Computed values

Crystal  System  Theory  Remark  W 4f7/2 binding energy (referenced to the Fermi level, calibrated to one measured line) [eV]  W 4f7/2 binding energy shift relative to the substrate peak [eV]  W 4f7/2 core-level shift excluding final-state screening, relative to the same line of the substrate [eV]  Final-state component of the W 4f7/2 CLS (referenced to the substrate line) [eV]
bare W(110)  surface W atom (bonded to 10 W, and to C and Al of the adsorbate; 0.1 Å above the adsorbate-free surface's top heavy atom; one of 2 alike) beside intact adsorbed AlMe3, coverage 0.88 per nm²  r²SCAN ΔSCF on r²SCAN+rVV10 geometries  its lab check passed, but had no case like this; at best metastable, as a reacted form is lower  31.23  -0.16  0.01  -0.17